Calculated properties

crystal; space group; case; theory; result
orthorhombic Fe2Co3PdNi2 intermetallic; Cmmm; -; PET-OMat-S (machine-learned potential); formation energy per atom -0.02 eV per atom
tetragonal Ba2OTe; P4/nmm; (001) plane strained biaxially by -2%; rSCAN; median optical transition energy E_med 5.919 eV
rhombohedral CuIn2Bi intermetallic; R3m; under 3 GPa; OFR2; "density of states within about 0.2 eV of the Fermi energy 0.430 states/eV per atom; mean carrier speed at the Fermi energy 9.127 10⁵ m/s"
hexagonal barium palladium arsenide (BaPdAs); P-6m2; -; r²SCAN; volume 26.2 A^3/atom